Relaxed structures from a DFT study of these cases:
- the reaction In* + F* + CH3COOH(g) → In(CH3COO)* + HF(g) at a top In atom (originally bonded to 3 O and 3 F) on fluorinated bixbyite In2O3(111), with 3.4 F per nm²
- the reaction In(CH3COO)* + 2 F* → In vacancy + InF2(CH3COO)(g) at a top In atom (originally bonded to 3 O and 3 F) on fluorinated bixbyite In2O3(111), with 3.4 F per nm²
- the reaction In* + 3 F* → In vacancy + InF3(g) at a top In atom (originally bonded to 3 O and 3 F) on fluorinated bixbyite In2O3(111), with 3.4 F per nm²
- the reaction In* + 3 F* + CH3COOH(g) → In vacancy + InF2(CH3COO)(g) + HF(g) at a top In atom (originally bonded to 3 O and 3 F) on fluorinated bixbyite In2O3(111), with 3.4 F per nm²
- a top In atom (originally bonded to 3 O and 3 F) carrying 1 CH3COO (the surface has 1 F fewer) on fluorinated bixbyite In2O3(111), with 3.4 F per nm²

They can include metastable forms and reference structures, such as a clean host or a free molecule. Learned potentials proposed many of the starting structures, and made any amorphous part.

A slab (2 C, 11 F, 3 H, 48 In and 68 O atoms), relaxed in r2SCAN+rVV10 with the first 43 atoms held:
132
Lattice="14.3236 0 0 -7.1618 12.4046 0 0 0 27.5" pbc="T T F"
F 4.151 0.143 6.001
F 12.12 3.526 6
F 5.206 8.733 6
F -0.077 6.39 6.285
F 1.662 9.144 6.285
F -1.592 9.274 6.285
O 3.451 6.006 6.653
O -3.689 6.41 6.653
O 0.23 12.391 6.653
O 8.844 3.03 6.839
O 5.36 3.228 6.839
O 7.274 6.145 6.839
O 10.521 0.148 6.889
O 2.026 3.216 6.889
O 8.93 9.039 6.889
In -1.907 5.341 7.19
In 3.485 8.084 7.189
In -1.586 11.382 7.19
In 3.672 1.929 7.34
In 7.034 1.99 7.258
In 10.812 2.217 7.339
In 9.079 5.097 7.258
In 5.366 5.315 7.258
In 6.993 8.256 7.339
In -0.003 8.269 7.433
In 1.715 5.209 7.535
In -3.512 8.311 7.535
In 1.789 11.287 7.535
In 0.351 2.24 7.654
In -5.401 10.977 7.653
In 5.042 11.591 7.654
O 1.878 0.639 7.798
O 12.827 1.309 7.797
O 6.772 10.455 7.797
O -0.246 4.362 8.107
O 3.502 10.012 8.106
O -3.265 10.432 8.107
O 5.278 0.785 8.201
O 11.001 4.179 8.202
O 5.2 7.438 8.201
O -1.668 7.31 8.318
O 1.661 7.307 8.317
O -0.001 10.191 8.318
O 7.313 2.237 9.327
O 5.451 4.945 9.326
O 8.721 5.209 9.329
O 10.552 1.841 9.529
O 3.487 2.339 9.532
O 7.448 8.221 9.545
O 1.942 4.876 9.7
O -3.915 8.292 9.717
O 1.971 11.641 9.709
O 0.289 2.027 9.822
O -5.566 11.141 9.841
O 5.272 11.644 9.838
In 2.06 0.878 10.139
In 12.537 1.355 10.138
In 5.422 1.28 10.207
In 10.495 4.046 10.207
In 5.571 7.067 10.208
In 6.893 10.184 10.189
In 0.001 4.144 10.303
In -3.603 10.328 10.334
In 3.58 10.339 10.315
In 7.162 4.125 10.358
In 8.76 1.199 10.464
In 3.827 4.218 10.458
In 1.789 6.924 10.468
In 8.898 6.979 10.473
In -2.06 7.402 10.476
In 0.267 10.486 10.473
O -0.29 6.256 10.771
O 1.897 9.031 10.791
O -1.627 9.555 10.798
O -1.927 3.396 10.926
O 5.195 9.046 10.943
O -3.265 12.366 10.935
O 6.877 0.043 11.129
O 10.845 5.926 11.121
O 3.768 6.434 11.124
O 5.599 3.036 11.375
O 8.887 3.312 11.373
O 6.996 6.016 11.37
O 1.656 1.011 12.257
O 12.635 0.958 12.272
O 7.202 10.479 12.376
O 9.128 0.829 12.465
O 0.265 3.95 12.486
O 3.329 4.089 12.453
O 9.033 7.444 12.48
O 3.641 10.655 12.529
O -3.938 10.236 12.595
O 1.495 6.97 12.815
O -1.853 7.626 12.791
O 0.369 10.204 12.829
In -0.344 6.034 12.957
In 2.107 9.086 12.977
In -1.786 9.688 12.983
In -0.011 0.043 13.122
In -1.701 3.058 13.093
In 5.364 9.379 13.108
In -3.655 12.386 13.091
In 3.503 6.049 13.32
In 10.657 6.29 13.319
In 0.171 12.401 13.323
In 10.846 0.177 13.449
In 1.894 2.937 13.42
In 8.961 2.927 13.454
In 5.246 3.159 13.455
In 7.271 6.223 13.452
In 8.748 9.192 13.543
O -1.999 5.044 13.751
O 3.777 8.126 13.763
O -1.781 11.626 13.758
O 7.052 2.095 13.875
O 8.956 5.008 13.869
O 5.45 5.213 13.886
O 3.672 1.867 14.009
O 10.896 2.248 14.006
O 6.868 8.215 13.967
F -0.02 1.966 14.29
F 5.513 11.566 14.352
F 2.168 4.746 14.637
F -4.019 7.947 14.649
F 1.955 11.907 14.647
O -5.506 12.028 14.554
O -5.617 10.056 15.558
C -5.538 11.294 15.625
H 2.582 0.23 16.941
C -5.466 11.997 16.935
H 0.833 0.257 17.022
H -5.444 11.292 17.76

A slab (2 C, 11 F, 3 H, 48 In and 68 O atoms), relaxed in r2SCAN+rVV10 with the first 43 atoms held:
132
Lattice="14.3236 0 0 -7.1618 12.4046 0 0 0 27.5" pbc="T T F"
F 4.151 0.143 6.001
F 12.12 3.526 6
F 5.206 8.733 6
F -0.077 6.39 6.285
F 1.662 9.144 6.285
F -1.592 9.274 6.285
O 3.451 6.006 6.653
O -3.689 6.41 6.653
O 0.23 12.391 6.653
O 8.844 3.03 6.839
O 5.36 3.228 6.839
O 7.274 6.145 6.839
O 10.521 0.148 6.889
O 2.026 3.216 6.889
O 8.93 9.039 6.889
In -1.907 5.341 7.19
In 3.485 8.084 7.189
In -1.586 11.382 7.19
In 3.672 1.929 7.34
In 7.034 1.99 7.258
In 10.812 2.217 7.339
In 9.079 5.097 7.258
In 5.366 5.315 7.258
In 6.993 8.256 7.339
In -0.003 8.269 7.433
In 1.715 5.209 7.535
In -3.512 8.311 7.535
In 1.789 11.287 7.535
In 0.351 2.24 7.654
In -5.401 10.977 7.653
In 5.042 11.591 7.654
O 1.878 0.639 7.798
O 12.827 1.309 7.797
O 6.772 10.455 7.797
O -0.246 4.362 8.107
O 3.502 10.012 8.106
O -3.265 10.432 8.107
O 5.278 0.785 8.201
O 11.001 4.179 8.202
O 5.2 7.438 8.201
O -1.668 7.31 8.318
O 1.661 7.307 8.317
O -0.001 10.191 8.318
O 7.305 2.249 9.328
O 5.445 4.949 9.329
O 8.715 5.207 9.327
O 10.553 1.841 9.537
O 3.465 2.333 9.546
O 7.445 8.233 9.547
O 1.941 4.876 9.699
O -3.915 8.282 9.697
O 1.97 11.648 9.702
O 0.292 2.015 9.846
O -5.564 11.141 9.841
O 5.271 11.648 9.84
In 2.042 0.864 10.191
In 5.41 1.29 10.207
In 12.537 1.346 10.166
In 10.492 4.044 10.208
In 5.566 7.078 10.212
In 6.895 10.2 10.197
In -0.003 4.146 10.302
In -3.573 10.331 10.296
In 3.578 10.335 10.309
In 7.154 4.136 10.367
In 8.749 1.204 10.455
In 3.822 4.216 10.461
In 1.784 6.92 10.465
In 8.897 6.979 10.455
In -2.065 7.396 10.465
In 0.278 10.486 10.465
O -0.294 6.261 10.77
O 1.898 9.019 10.771
O -1.596 9.528 10.766
O -1.929 3.387 10.933
O -3.277 12.385 10.943
O 5.21 9.056 10.964
O 6.861 0.04 11.116
O 10.843 5.925 11.122
O 3.764 6.43 11.127
O 5.594 3.043 11.38
O 8.879 3.328 11.376
O 6.989 6.033 11.378
O 12.622 0.951 12.321
O 1.628 0.911 12.392
O -3.868 10.177 12.448
O 7.199 10.527 12.398
O 9.091 0.85 12.458
O 0.276 3.975 12.46
O 3.333 4.078 12.465
O 9.027 7.454 12.458
O 3.584 10.66 12.479
O 1.495 6.975 12.819
O -1.871 7.619 12.81
O 0.372 10.203 12.808
In -1.762 9.68 12.949
In -0.348 6.037 12.955
In 2.11 9.085 12.957
In -1.725 3.076 13.102
In 5.359 9.415 13.132
In -3.64 12.334 13.101
In 7.314 0.006 13.312
In 14.236 0.043 13.287
In 3.502 6.055 13.318
In 10.647 6.321 13.317
In 10.792 0.178 13.435
In 1.879 2.941 13.431
In 8.783 9.261 13.43
In 8.935 2.956 13.458
In 5.224 3.166 13.46
In 7.273 6.279 13.459
O -2.013 5.06 13.755
O 3.791 8.135 13.756
O -1.772 11.607 13.755
O 7.031 2.111 13.879
O 8.949 5.046 13.878
O 5.456 5.237 13.88
O 3.65 1.842 14.019
O 10.861 2.26 13.997
O 6.935 8.302 14.012
F -0.061 2.125 14.287
F 5.306 11.425 14.327
F 2.175 4.757 14.638
F -4.122 8.063 14.647
F 1.911 11.915 14.639
O -4.93 11.084 14.664
O -6.683 12.22 15.392
C -5.613 11.627 15.621
C -5.061 11.548 17.001
H -4.156 12.16 17.031
H -4.759 10.522 17.214
H -5.777 11.912 17.732

A slab (2 C, 11 F, 3 H, 48 In and 68 O atoms), relaxed in r2SCAN+rVV10 with the first 43 atoms held:
132
Lattice="14.3236 0 0 -7.1618 12.4046 0 0 0 27.5" pbc="T T F"
F 4.151 0.143 6.001
F 12.12 3.526 6
F 5.206 8.733 6
F -0.077 6.39 6.285
F 1.662 9.144 6.285
F -1.592 9.274 6.285
O 3.451 6.006 6.653
O -3.689 6.41 6.653
O 0.23 12.391 6.653
O 8.844 3.03 6.839
O 5.36 3.228 6.839
O 7.274 6.145 6.839
O 10.521 0.148 6.889
O 2.026 3.216 6.889
O 8.93 9.039 6.889
In -1.907 5.341 7.19
In 3.485 8.084 7.189
In -1.586 11.382 7.19
In 3.672 1.929 7.34
In 7.034 1.99 7.258
In 10.812 2.217 7.339
In 9.079 5.097 7.258
In 5.366 5.315 7.258
In 6.993 8.256 7.339
In -0.003 8.269 7.433
In 1.715 5.209 7.535
In -3.512 8.311 7.535
In 1.789 11.287 7.535
In 0.351 2.24 7.654
In -5.401 10.977 7.653
In 5.042 11.591 7.654
O 1.878 0.639 7.798
O 12.827 1.309 7.797
O 6.772 10.455 7.797
O -0.246 4.362 8.107
O 3.502 10.012 8.106
O -3.265 10.432 8.107
O 5.278 0.785 8.201
O 11.001 4.179 8.202
O 5.2 7.438 8.201
O -1.668 7.31 8.318
O 1.661 7.307 8.317
O -0.001 10.191 8.318
O 7.313 2.244 9.325
O 5.446 4.95 9.325
O 8.716 5.209 9.325
O 10.565 1.844 9.546
O 3.478 2.339 9.533
O 7.441 8.221 9.533
O 1.926 4.867 9.714
O -3.913 8.289 9.701
O 1.973 11.641 9.702
O 0.289 2.02 9.84
O -5.561 11.132 9.83
O 5.263 11.661 9.849
In 2.061 0.86 10.144
In 5.421 1.286 10.206
In 12.543 1.357 10.198
In 10.498 4.05 10.211
In 5.559 7.068 10.208
In 6.88 10.186 10.151
In -0.003 4.123 10.339
In -3.576 10.328 10.304
In 3.575 10.34 10.314
In 7.159 4.136 10.358
In 8.757 1.202 10.456
In 3.823 4.217 10.452
In 1.779 6.916 10.47
In 8.895 6.984 10.452
In -2.062 7.394 10.47
In 0.276 10.487 10.466
O -0.296 6.233 10.798
O 1.899 9.02 10.791
O -1.598 9.531 10.774
O 5.18 9.043 10.93
O -3.254 12.367 10.915
O -1.934 3.4 10.966
O 6.868 0.038 11.118
O 10.828 5.94 11.114
O 3.756 6.426 11.125
O 5.601 3.047 11.368
O 8.879 3.323 11.371
O 6.989 6.034 11.374
O 1.676 0.944 12.277
O 7.162 10.477 12.295
O 9.112 0.805 12.441
O 12.696 0.999 12.381
O 3.334 4.086 12.451
O 9.011 7.493 12.45
O -3.879 10.21 12.498
O 3.64 10.665 12.524
O 0.239 3.889 12.581
O 1.485 6.958 12.841
O -1.872 7.64 12.803
O 0.385 10.203 12.82
In -0.363 6.03 12.979
In 2.114 9.08 12.973
In -1.756 9.69 12.959
In 5.361 9.401 13.099
In -3.641 12.338 13.079
In -1.782 3.11 13.176
In -7.128 12.381 13.18
In 3.498 6.044 13.325
In 10.621 6.372 13.309
In 0.173 12.403 13.313
In 10.829 0.19 13.446
In 1.944 2.901 13.419
In 5.256 3.169 13.446
In 8.743 9.298 13.438
In 8.914 2.971 13.451
In 7.263 6.292 13.454
O -2.067 5.12 13.734
O 3.791 8.124 13.749
O -1.766 11.612 13.753
O 7.045 2.101 13.873
O 8.936 5.067 13.864
O 5.458 5.236 13.877
O 3.719 1.826 13.968
O 10.794 2.255 13.987
O 6.914 8.309 14.01
F -5.534 11.33 14.335
F 5.51 11.524 14.356
F -4.146 8.142 14.639
F 1.955 11.908 14.646
O 0.616 1.565 14.687
F 2.23 4.713 14.668
O -1.097 2.828 15.319
C -0.128 2.126 15.611
C 0.278 1.884 17.024
H 0.302 0.808 17.207
H 1.298 2.249 17.162
H -0.4 2.377 17.714

A slab (2 C, 11 F, 3 H, 48 In and 68 O atoms), relaxed in r2SCAN+rVV10 with the first 43 atoms held:
132
Lattice="14.3236 0 0 -7.1618 12.4046 0 0 0 27.5" pbc="T T F"
F 4.151 0.143 6.001
F 12.12 3.526 6
F 5.206 8.733 6
F -0.077 6.39 6.285
F 1.662 9.144 6.285
F -1.592 9.274 6.285
O 3.451 6.006 6.653
O -3.689 6.41 6.653
O 0.23 12.391 6.653
O 8.844 3.03 6.839
O 5.36 3.228 6.839
O 7.274 6.145 6.839
O 10.521 0.148 6.889
O 2.026 3.216 6.889
O 8.93 9.039 6.889
In -1.907 5.341 7.19
In 3.485 8.084 7.189
In -1.586 11.382 7.19
In 3.672 1.929 7.34
In 7.034 1.99 7.258
In 10.812 2.217 7.339
In 9.079 5.097 7.258
In 5.366 5.315 7.258
In 6.993 8.256 7.339
In -0.003 8.269 7.433
In 1.715 5.209 7.535
In -3.512 8.311 7.535
In 1.789 11.287 7.535
In 0.351 2.24 7.654
In -5.401 10.977 7.653
In 5.042 11.591 7.654
O 1.878 0.639 7.798
O 12.827 1.309 7.797
O 6.772 10.455 7.797
O -0.246 4.362 8.107
O 3.502 10.012 8.106
O -3.265 10.432 8.107
O 5.278 0.785 8.201
O 11.001 4.179 8.202
O 5.2 7.438 8.201
O -1.668 7.31 8.318
O 1.661 7.307 8.317
O -0.001 10.191 8.318
O 7.311 2.242 9.329
O 5.452 4.944 9.326
O 8.719 5.203 9.327
O 10.566 1.836 9.547
O 3.467 2.332 9.547
O 7.449 8.22 9.537
O 1.942 4.875 9.697
O -3.915 8.288 9.702
O 1.965 11.649 9.699
O 0.29 2.017 9.841
O -5.566 11.147 9.841
O 5.266 11.652 9.846
In 2.038 0.872 10.198
In 5.407 1.282 10.213
In 12.55 1.338 10.192
In 10.498 4.041 10.208
In 5.57 7.066 10.207
In 6.885 10.186 10.166
In -0.003 4.146 10.297
In -3.582 10.337 10.309
In 3.568 10.331 10.301
In 7.16 4.128 10.367
In 8.757 1.203 10.461
In 3.826 4.217 10.454
In 1.785 6.92 10.465
In 8.902 6.975 10.455
In -2.063 7.404 10.465
In 0.273 10.49 10.464
O -0.297 6.259 10.766
O 1.882 9.021 10.771
O -1.602 9.54 10.771
O -1.93 3.376 10.944
O 5.189 9.041 10.932
O -3.291 12.39 10.964
O 6.868 0.045 11.127
O 10.854 5.923 11.117
O 3.766 6.43 11.122
O 5.601 3.037 11.379
O 8.887 3.324 11.381
O 6.997 6.026 11.376
O 7.184 10.457 12.321
O 1.603 0.972 12.399
O 12.715 0.955 12.391
O 0.278 3.967 12.449
O 9.122 0.848 12.465
O 3.352 4.092 12.457
O 9.037 7.449 12.458
O -3.866 10.179 12.478
O 3.578 10.657 12.46
O 1.494 6.976 12.81
O -1.866 7.627 12.808
O 0.369 10.213 12.821
In -0.345 6.042 12.949
In 2.103 9.087 12.955
In -1.765 9.691 12.957
In -1.703 3.086 13.104
In 5.356 9.374 13.101
In -3.676 12.339 13.131
In 7.324 0.007 13.318
In 3.522 6.061 13.317
In 10.656 6.332 13.312
In 7.162 12.309 13.287
In 10.833 0.158 13.431
In 1.909 2.979 13.429
In 8.769 9.258 13.436
In 8.966 2.942 13.46
In 5.246 3.161 13.459
In 7.292 6.262 13.457
O -2.009 5.068 13.755
O 3.782 8.133 13.755
O -1.784 11.622 13.757
O 7.056 2.107 13.88
O 8.975 5.034 13.879
O 5.476 5.229 13.879
O 3.662 1.856 14.011
O 10.9 2.241 14.019
O 6.931 8.277 13.996
F -5.389 11.287 14.327
F 5.347 11.293 14.288
F 2.241 4.805 14.648
F -4.118 8.102 14.64
F 1.951 11.91 14.638
O 0.03 2.595 14.669
O -0.078 0.507 15.391
C -0.08 1.729 15.625
C -0.225 2.244 17.015
H -1.156 2.813 17.071
H 0.586 2.943 17.222
H -0.236 1.432 17.735

A molecule (2 C, 2 F, 3 H, 1 In and 2 O atoms), relaxed in r2SCAN+rVV10:
10
pbc="F F F"
In 0.658 2.037 0.029
F 0.868 2.978 1.703
F 1.04 2.938 -1.637
O -0.956 0.593 -0.034
C -0.107 -0.355 0.018
C -0.566 -1.771 -0.015
O 1.135 -0.078 0.078
H 0.219 -2.439 0.324
H -0.822 -2.018 -1.048
H -1.468 -1.883 0.582
